Simulation summary

tetragonal Ru2NiZr2Hf [I4mm, #107]
functional: HSEsol
remark: doubtful: the cell and its end members may not have kept one structure
energy of mixing from HfZr2Ru3 and HfZr2Ni3 in the P4/mmm structure: 37.90 meV/atom